DFT results

compound & space group & case & functional & result \\
\hline
CaTl2As2 & P63/mmc & - & GGA-PBEsol & elastic tensor component C33 75.47 GPa; elastic tensor component C44 18.98 GPa; VRH Poisson's ratio 0.275; longitudinal wave velocity of the polycrystalline aggregate 3.212 km/s; S-wave velocity of the polycrystalline material 1.791 km/s; θD from the mean sound velocity 195.9 K \\
Co4Ge6Hf & I-42m & +1% uniaxial strain along [110] & r²SCAN & density of states within about 0.4 eV of the Fermi energy 0.483 states/eV per atom; elastic strain energy 0.370 meV per atom; uniaxial tensile stress (negative in compression) 0.926 GPa \\